SevenNet-0 (machine-learned potential) gives Zr4HfSiN2 [P-6m2] a Voigt–Reuss–Hill shear modulus of 33.63 GPa, a Young's modulus (Voigt–Reuss–Hill average) of 92.77 GPa, an elastic stiffness coefficient c11 of 180.2 GPa, an elastic stiffness coefficient c12 of 107.4 GPa, an elastic stiffness coefficient c13 of 105.3 GPa and an elastic stiffness coefficient c33 of 157.3 GPa. PET-MAD-S 1.6 (machine-learned potential) predicts that Mg2CdZnS4 [Cm] has a Voigt–Reuss–Hill shear modulus of 22.16 GPa, a Young's modulus (Voigt–Reuss–Hill average) of 59.50 GPa, a Hill-averaged Poisson ratio of 0.343, a vL (polycrystal) of 5.314 km s⁻¹, a transverse wave speed cT in a polycrystalline solid of 2.600 km s⁻¹ and a ΘD (elastic) of 308.2 K. PET-OMat-S (machine-learned potential) gives NiPtIr12 [P-1] a Voigt–Reuss–Hill shear modulus of 184.6 GPa, a Young's modulus (Voigt–Reuss–Hill average) of 463.5 GPa, a Hill-averaged Poisson ratio of 0.256, a vL (polycrystal) of 5.157 km s⁻¹, a transverse wave speed cT in a polycrystalline solid of 2.955 km s⁻¹ and a ΘD (elastic) of 402.0 K. DFT-r2SCAN predicts that Mg2Cd3Te5 [I-4m2] has a Voigt–Reuss–Hill shear modulus of 13.83 GPa, a Young's modulus (Voigt–Reuss–Hill average) of 37.10 GPa, an elastic stiffness coefficient c11 of 61.72 GPa, an elastic stiffness coefficient c12 of 22.61 GPa and an elastic stiffness coefficient c13 of 33.41 GPa. Stillinger-Weber (force field) gives Cd8SeS3Te4 [C2] a Voigt–Reuss–Hill shear modulus of 26.37 GPa, a Young's modulus (Voigt–Reuss–Hill average) of 67.09 GPa, a Hill-averaged Poisson ratio of 0.272, a vL (polycrystal) of 3.885 km s⁻¹, a transverse wave speed cT in a polycrystalline solid of 2.174 km s⁻¹ and a ΘD (elastic) of 233.2 K. EAM (force field) gives FePtCo14 [Amm2] a Voigt–Reuss–Hill shear modulus of 58.79 GPa, a Young's modulus (Voigt–Reuss–Hill average) of 159.3 GPa, a Hill-averaged Poisson ratio of 0.355, a vL (polycrystal) of 5.142 km s⁻¹, a transverse wave speed cT in a polycrystalline solid of 2.438 km s⁻¹ and a ΘD (elastic) of 364.0 K. rigid-ion Morse (force field) gives ZrGeO4 [Cmmm] a Voigt–Reuss–Hill shear modulus of 135.2 GPa, a Young's modulus (Voigt–Reuss–Hill average) of 348.5 GPa, a Hill-averaged Poisson ratio of 0.288, a vL (polycrystal) of 8.932 km s⁻¹, a transverse wave speed cT in a polycrystalline solid of 4.870 km s⁻¹ and a ΘD (elastic) of 725.9 K. PET-OMat-S (machine-learned potential) predicts that Sc3As2Se [P6_3/mmc] has a Voigt–Reuss–Hill shear modulus of 51.24 GPa, a Young's modulus (Voigt–Reuss–Hill average) of 126.6 GPa, an elastic stiffness coefficient c11 of 138.5 GPa, an elastic stiffness coefficient c12 of 46.75 GPa, an elastic stiffness coefficient c13 of 52.21 GPa and an elastic stiffness coefficient c33 of 139.2 GPa. PET-OMat-S (machine-learned potential) gives Rh3Ni3Ag2Al8 [P4/mmm] (at the lattice parameters of Rh3Ni3Cu2Al8) a Voigt–Reuss–Hill shear modulus of 68.66 GPa, a Young's modulus (Voigt–Reuss–Hill average) of 184.6 GPa, an elastic stiffness coefficient c11 of 322.5 GPa, an elastic stiffness coefficient c12 of 90.37 GPa, an elastic stiffness coefficient c13 of 179.2 GPa and an elastic stiffness coefficient c33 of 235.1 GPa. DFT-PBEsol gives Ca2ZnSn [Fm-3m] a Voigt–Reuss–Hill shear modulus of 29.01 GPa, a Young's modulus (Voigt–Reuss–Hill average) of 69.99 GPa, an elastic stiffness coefficient c11 of 67.44 GPa, an elastic stiffness coefficient c12 of 25.88 GPa, an elastic stiffness coefficient c44 of 36.27 GPa and a Hill-averaged Poisson ratio of 0.206. PET-OMAD-S (machine-learned potential) predicts that HfPt2 [I4/mmm] has a Voigt–Reuss–Hill shear modulus of 57.85 GPa, a Young's modulus (Voigt–Reuss–Hill average) of 158.5 GPa, an elastic stiffness coefficient c11 of 239.0 GPa, an elastic stiffness coefficient c12 of 204.6 GPa, an elastic stiffness coefficient c13 of 158.6 GPa and an elastic stiffness coefficient c33 of 304.9 GPa. MACE-MPA-0 (machine-learned potential) predicts that HfZrGe2O8 [C2/m] has a Voigt–Reuss–Hill shear modulus of 100.3 GPa, a Young's modulus (Voigt–Reuss–Hill average) of 256.9 GPa, a Hill-averaged Poisson ratio of 0.280, a vL (polycrystal) of 7.053 km s⁻¹, a transverse wave speed cT in a polycrystalline solid of 3.896 km s⁻¹ and a ΘD (elastic) of 574.8 K. PET-OMat-S (machine-learned potential) predicts that Pt7Ni5 [Pmm2] has a Voigt–Reuss–Hill shear modulus of 76.93 GPa, a Young's modulus (Voigt–Reuss–Hill average) of 206.5 GPa, a Hill-averaged Poisson ratio of 0.342, a vL (polycrystal) of 4.389 km s⁻¹, a transverse wave speed cT in a polycrystalline solid of 2.149 km s⁻¹ and a ΘD (elastic) of 299.7 K. PET-MAD-S 1.6 (machine-learned potential) predicts that FrK2Ag3Sb2 [R-3m] (on the lattice of FrRb2Ag3Sb2) has a Voigt–Reuss–Hill shear modulus of 8.51 GPa, a Young's modulus (Voigt–Reuss–Hill average) of 21.52 GPa, an elastic stiffness coefficient c11 of 24.59 GPa, an elastic stiffness coefficient c12 of 9.28 GPa, an elastic stiffness coefficient c13 of 10.90 GPa and an elastic stiffness coefficient c33 of 26.24 GPa. DFT-r2SCAN predicts that PdH2 [Fm-3m] has a Voigt–Reuss–Hill shear modulus of 23.74 GPa, a Young's modulus (Voigt–Reuss–Hill average) of 67.91 GPa, a Hill-averaged Poisson ratio of 0.430, a vL (polycrystal) of 4.874 km s⁻¹, a transverse wave speed cT in a polycrystalline solid of 1.704 km s⁻¹ and a ΘD (elastic) of 296.7 K. DFT-r2SCAN gives SnGeS4 [P-42c] a Voigt–Reuss–Hill shear modulus of 13.17 GPa, a Young's modulus (Voigt–Reuss–Hill average) of 34.25 GPa, an elastic stiffness coefficient c11 of 46.37 GPa, an elastic stiffness coefficient c12 of 8.37 GPa and an elastic stiffness coefficient c13 of 28.98 GPa. MACE-MPA-0 (machine-learned potential) gives MoWAl6 [C2/m] (remark: doubtful: it relaxed to a cell whose proportions differ from the given one's by over 8%) a Voigt–Reuss–Hill shear modulus of 76.74 GPa, a Young's modulus (Voigt–Reuss–Hill average) of 196.9 GPa, a Hill-averaged Poisson ratio of 0.283, a vL (polycrystal) of 6.317 km s⁻¹, a transverse wave speed cT in a polycrystalline solid of 3.475 km s⁻¹ and a ΘD (elastic) of 473.7 K. SevenNet-l3i5 (machine-learned potential) gives Co2PtNi2Al5 [P4mm] a Voigt–Reuss–Hill shear modulus of 46.15 GPa, a Young's modulus (Voigt–Reuss–Hill average) of 126.9 GPa, an elastic stiffness coefficient c11 of 207.5 GPa, an elastic stiffness coefficient c12 of 149.5 GPa, an elastic stiffness coefficient c13 of 154.7 GPa and an elastic stiffness coefficient c33 of 188.5 GPa. EAM (force field) predicts that Ni3Pd [Imm2] has a Voigt–Reuss–Hill shear modulus of 55.68 GPa, a Young's modulus (Voigt–Reuss–Hill average) of 148.1 GPa, a Hill-averaged Poisson ratio of 0.330, a vL (polycrystal) of 4.762 km s⁻¹, a transverse wave speed cT in a polycrystalline solid of 2.400 km s⁻¹ and a ΘD (elastic) of 348.7 K. MACE-MPA-0 (machine-learned potential) predicts that Cu2ZnSnS3Se [Cc] has a Voigt–Reuss–Hill shear modulus of 18.99 GPa, a Young's modulus (Voigt–Reuss–Hill average) of 51.18 GPa, a Hill-averaged Poisson ratio of 0.348, a vL (polycrystal) of 4.136 km s⁻¹, a transverse wave speed cT in a polycrystalline solid of 1.998 km s⁻¹ and a ΘD (elastic) of 241.5 K. MACE-MPA-0 (machine-learned potential) predicts that TiWCo5NiAl4 [Pmmm] has a Voigt–Reuss–Hill shear modulus of 69.41 GPa, a Young's modulus (Voigt–Reuss–Hill average) of 186.5 GPa, a Hill-averaged Poisson ratio of 0.344, a vL (polycrystal) of 6.101 km s⁻¹, a transverse wave speed cT in a polycrystalline solid of 2.977 km s⁻¹ and a ΘD (elastic) of 432.0 K. rigid-ion Morse (force field) gives Ba3CaSn2O8 [P-3m1] a Voigt–Reuss–Hill shear modulus of 13.82 GPa, a Young's modulus (Voigt–Reuss–Hill average) of 38.58 GPa, an elastic stiffness coefficient c11 of 88.65 GPa, an elastic stiffness coefficient c12 of 45.63 GPa, an elastic stiffness coefficient c13 of 32.41 GPa and an elastic stiffness coefficient c33 of 168.5 GPa. PET-MAD-S 1.6 (machine-learned potential) predicts that Ga3Al2P4Bi [R3m] has a Voigt–Reuss–Hill shear modulus of 37.89 GPa, a Young's modulus (Voigt–Reuss–Hill average) of 95.98 GPa, an elastic stiffness coefficient c11 of 122.2 GPa, an elastic stiffness coefficient c12 of 43.05 GPa, an elastic stiffness coefficient c13 of 37.33 GPa and an elastic stiffness coefficient c33 of 136.8 GPa. EAM (force field) gives TaTiW2 [P4_2/mmc] a Voigt–Reuss–Hill shear modulus of 100.0 GPa, a Young's modulus (Voigt–Reuss–Hill average) of 260.3 GPa, a maximum zone-centre vibrational frequency of the computational cell of 276.3 1/cm, a ΔE vs. Fm-3m order of -26.56 meV/atom, a Hill-averaged Poisson ratio of 0.301 and a vL (polycrystal) of 4.869 km s⁻¹. SevenNet-l3i5 (machine-learned potential) gives Ta2V2NbCr7Mo4 [I-42m] a Voigt–Reuss–Hill shear modulus of 42.69 GPa, a Young's modulus (Voigt–Reuss–Hill average) of 120.8 GPa, an elastic stiffness coefficient c11 of 288.7 GPa, an elastic stiffness coefficient c12 of 208.7 GPa, an elastic stiffness coefficient c13 of 208.0 GPa and an elastic stiffness coefficient c33 of 295.6 GPa. MACE-MPA-0 (machine-learned potential) gives HgZnSSe [P6_3mc] a Voigt–Reuss–Hill shear modulus of 18.79 GPa, a Young's modulus (Voigt–Reuss–Hill average) of 50.32 GPa, an elastic stiffness coefficient c11 of 76.47 GPa, an elastic stiffness coefficient c12 of 41.68 GPa, an elastic stiffness coefficient c13 of 33.19 GPa and an elastic stiffness coefficient c33 of 101.4 GPa. DFT-PBEsol predicts that CsPH [C2/m] (at the lattice parameters of CsAsH) has a Voigt–Reuss–Hill shear modulus of 4.47 GPa, a Young's modulus (Voigt–Reuss–Hill average) of 11.19 GPa, a Hill-averaged Poisson ratio of 0.253, a vL (polycrystal) of 2.015 km s⁻¹ and a transverse wave speed cT in a polycrystalline solid of 1.159 km s⁻¹. PET-OMat-S+D3(BJ) (machine-learned potential) predicts that AgCdSbS4 [I-4] has a Voigt–Reuss–Hill shear modulus of 8.39 GPa, a Young's modulus (Voigt–Reuss–Hill average) of 22.63 GPa, an elastic stiffness coefficient c11 of 32.04 GPa, an elastic stiffness coefficient c12 of 15.96 GPa, an elastic stiffness coefficient c13 of 26.61 GPa and an elastic stiffness coefficient c33 of 36.68 GPa. SevenNet-0 (machine-learned potential) predicts that MoRuCo2 [I4/mmm] (remark: doubtful: it relaxed to a cell whose proportions differ from the given one's by over 8%) has a Voigt–Reuss–Hill shear modulus of 53.91 GPa, a Young's modulus (Voigt–Reuss–Hill average) of 151.9 GPa, an elastic stiffness coefficient c11 of 312.6 GPa, an elastic stiffness coefficient c12 of 241.8 GPa, an elastic stiffness coefficient c13 of 264.8 GPa and an elastic stiffness coefficient c33 of 333.7 GPa. DFT-r2SCAN predicts that Na2ThF6 [Immm] has a Voigt–Reuss–Hill shear modulus of 22.94 GPa, a Young's modulus (Voigt–Reuss–Hill average) of 59.58 GPa, a Hill-averaged Poisson ratio of 0.299, a vL (polycrystal) of 3.978 km s⁻¹ and a transverse wave speed cT in a polycrystalline solid of 2.131 km s⁻¹. PET-MAD-S 1.6 (machine-learned potential) gives ScPt2Cd [P4/mmm] a Voigt–Reuss–Hill shear modulus of 45.21 GPa, a Young's modulus (Voigt–Reuss–Hill average) of 122.3 GPa, an elastic stiffness coefficient c11 of 187.7 GPa, an elastic stiffness coefficient c12 of 93.30 GPa, an elastic stiffness coefficient c13 of 125.6 GPa and an elastic stiffness coefficient c33 of 191.9 GPa. DFT-r2SCAN gives TiGeO4 [I-4] (at the lattice parameters of SiGeO4) a Voigt–Reuss–Hill shear modulus of 7.04 GPa, a Young's modulus (Voigt–Reuss–Hill average) of 19.33 GPa, an elastic stiffness coefficient c11 of 42.27 GPa, an elastic stiffness coefficient c12 of 8.05 GPa and an elastic stiffness coefficient c13 of 24.57 GPa.